According to SCAN, HfZr2In (space group P4/mmm) has a formation enthalpy of -0.32 eV per atom. According to optPBE-vdW, KCu4As3 (space group P4/mmm) has a formation enthalpy of -0.10 eV per atom. According to DFT-r2SCAN, ZnPd2MgSr (space group I-4m2) has a formation enthalpy of -0.58 eV per atom. At the DFT (LDA) level, YGe2 (space group C2/m) (remark: doubtful: it includes the strain energy of another functional's geometry) shows a formation enthalpy of -0.60 eV per atom. According to DFT-PBEsol, AlMgAsSe (space group R3m) has a formation enthalpy of -0.78 eV per atom. At the MACE-MPA-0 (machine-learned potential) level, PdNi3Te8 (space group C2/m) shows a formation enthalpy of -0.28 eV per atom. According to MACE-MPA-0 (machine-learned potential), GaSnSiN3 (space group Cc) has a formation enthalpy of -0.42 eV per atom. According to DFT-r2SCAN, Sn5Au6 (space group C2/c) has a formation enthalpy of -0.05 eV per atom. According to SevenNet-l3i5 (machine-learned potential), AlCdMg6 (space group P4/mmm) has a formation enthalpy of -0.03 eV per atom. According to DFT (LDA), KRbSe5 (space group Cm) (remark: doubtful: it includes the strain energy of another functional's geometry) has a formation enthalpy of -0.61 eV per atom. According to DFT-r2SCAN, LaRuGe (space group P4/nmm) has a formation enthalpy of -0.75 eV per atom. At the DFT (LDA) level, TaPd2Ni (space group I4/mmm) (remark: doubtful: it includes the strain energy of another functional's geometry) shows a formation enthalpy of -0.45 eV per atom. At the DFT-PBEsol level, Mn8O (space group Fm-3m) (remark: doubtful) shows a formation enthalpy of -0.25 eV per atom. According to DFT-PBEsol, Li4B4TeSSe6 (space group P1) has a formation enthalpy of -0.55 eV per atom. At the DFT-HSE06 level, CdCu2GeS4 (space group Ama2) (remark: doubtful: it includes the strain energy of another functional's geometry) shows a formation enthalpy of -0.36 eV per atom. According to DFT-HSE06, Be2Si2P3As (space group P1) (P1 order with 58% unlike pairs) has a formation enthalpy of -0.37 eV per atom.